DFT results

[B3LYP-D4/C-PCM with 12 explicit outer waters] [Zn(C6H5N3)(H2O)5]2+ (solvent: water), octahedral, singlet, ligand bound by 1 ring N, protonated at ring N; ligand, in any protonation state: benzotriazole: ⟨r(Zn–N_ring)⟩ = 2.130 Å, average zinc–water bond length = 2.154 Å, hydrogen-bond number NHB (donor: solute, acceptor: outer waters) = 9, number of hydrogen bonds accepted from outer-sphere water molecules = 4
[B3LYP-D4/C-PCM with 12 explicit outer waters] aqueous [Zn(C7H6N2)(H2O)5]²⁺, octahedral, singlet, ligand bound by 1 ring N, protonated at ring N; ligand, in any protonation state: benzimidazole: ⟨r(Zn–N_ring)⟩ = 2.090 Å, average zinc–water bond length = 2.165 Å, hydrogen-bond number NHB (donor: solute, acceptor: outer waters) = 10, number of hydrogen bonds accepted from outer-sphere water molecules = 4
[B3LYP-D4/C-PCM with 12 explicit outer waters] [Zn(C2H3N3)(H2O)5]2+ (solvent: water), octahedral, singlet, ligand bound by 1 ring N, protonated at ring N; ligand, in any protonation state: 1,2,3-triazole: ⟨r(Zn–N_ring)⟩ = 2.145 Å, average zinc–water bond length = 2.159 Å, hydrogen-bond number NHB (donor: solute, acceptor: outer waters) = 11, number of hydrogen bonds accepted from outer-sphere water molecules = 4
[B3LYP-D4/C-PCM with 12 explicit outer waters] aqueous [Zn(C2H3N3)2(H2O)4]²⁺, octahedral, singlet, ligand bound by 2 ring N, protonated at ring N ×2; ligand, in any protonation state: 1,2,4-triazole: ⟨r(Zn–N_ring)⟩ = 2.148 Å, average zinc–water bond length = 2.147 Å, hydrogen-bond number NHB (donor: solute, acceptor: outer waters) = 7, number of hydrogen bonds accepted from outer-sphere water molecules = 3